trigonal Sc3Ir2 (space group P-3m1, trigonal), element: Sc by r2SCAN, with a core hole -> average Sc 2p3/2 binding energy (core-hole method) 398.48 eV, range of Sc 2p3/2 core-level binding energies across sites 0.02 eV